1. Tl$_2$HfTe$_3$ (P2$_1$/m): r2SCAN+rVV10 net magnetization 0.00 μB per atom
2. Nb3S2 (I4/mmm): rev-vdW-DF2 net magnetization 0.00 μB per atom
3. Cu2GaBSe4 (I-4): HSEsol net magnetization 0.00 μB per atom
4. TaRuSi (Ima2): r2SCAN+rVV10 net magnetization 0.00 μB per atom
5. Cr$_3$Al$_2$B$_2$ (Cmmm): r2SCAN net magnetization 0.00 μB per atom
6. Ba$_{24}$Sr$_{11}$AlO$_{36}$ (Pm): r2SCAN0 (remark: the magnetic order is undecided) net magnetization 0.01 μB per atom
7. Sn$_4$P$_2$S (R$\bar{3}$m): r2SCAN+rVV10 net magnetization 0.00 μB per atom
8. HoInGe$_2$O$_7$ (C2): HSE06 (remark: 4f moments left out) net magnetization 0.00 μB per atom
9. scandium monobromide (R$\bar{3}$m): r2SCAN (remark: the magnetic order is undecided) net magnetization 0.42 μB per atom
10. NaSr$_{15}$Cu$_8$O$_{24}$ (C2): r2SCAN+U net magnetization 0.00 μB per atom
11. SrPd$_6$As$_4$ (P$\bar{6}$m2): r2SCAN net magnetization 0.00 μB per atom
12. AgHg$_{24}$Zn$_7$Se$_{32}$ (I$\bar{4}$2m): r2SCAN+rVV10 net magnetization 0.00 μB per atom
13. NdCuOTe (P4/nmm): HSE06 (remark: 4f moments left out) net magnetization 0.00 μB per atom
14. Li5Fe7O12 (C2): r2SCAN+U net magnetization 0.54 μB per atom
15. HoPdGa$_2$ (Cmcm): r2SCAN (remark: 4f moments left out) net magnetization 0.00 μB per atom
16. Fe$_3$Pd$_8$ (Cmmm): r2SCAN net magnetization 1.17 μB per atom